O₂ on Pt(111) precovered with 1/2 ML O under +2% strain | PET-MAD (a learned potential) | barrier to O₂ dissociation: 0.077 eV | dissociative adsorption energy of O₂: -2.18 eV
O2 on a monolayer of Rh on Pt(111), with oxygen at 1/4 ML | PET-MAD (a learned potential) | barrier to O₂ dissociation: 0.00 eV | dissociative adsorption energy of O₂: -5.83 eV
O₂ interacting with the Al(111) slab carrying 1/2 ML of chemisorbed oxygen | PET-MAD (a learned potential) | barrier to O₂ dissociation: 0.00 eV | dissociative adsorption energy of O₂: -12.1 eV
O₂ on monolayer platinum supported on ruthenium (0001) with 1/4 monolayer of adsorbed oxygen | PET-MAD (a learned potential) | barrier to O₂ dissociation: 0.00 eV | dissociative adsorption energy of O₂: -1.49 eV
O₂ interacting with the Ru(0001) slab carrying 3/4 ML of chemisorbed oxygen | r2SCAN (VASP) | barrier to O₂ dissociation: 0.39 eV | dissociative adsorption energy of O₂: -3.27 eV | WF before O₂ adsorption: 6.41 eV
O₂ on Rh(111) precovered with 1/2 ML O under -2% strain | PET-MAD (a learned potential) | barrier to O₂ dissociation: 0.00 eV | dissociative adsorption energy of O₂: -2.69 eV
O₂ interacting with the W(110) slab carrying 3/4 ML of chemisorbed oxygen | BEEF-vdW (VASP) | barrier to O₂ dissociation: 0.00 eV | dissociative adsorption energy of O₂: -6.84 eV | WF before O₂ adsorption: 6.20 eV
O₂ on clean Zr(0001) | BEEF-vdW (VASP) | barrier to O₂ dissociation: 0.00 eV | dissociative adsorption energy of O₂: -11.4 eV | WF before O₂ adsorption: 4.41 eV